W2V2S5Te3 (space group Cm) was studied in PBE+D3(BJ), where its density of states within about 0.4 eV of the Fermi energy equals 0.472 states/eV per atom.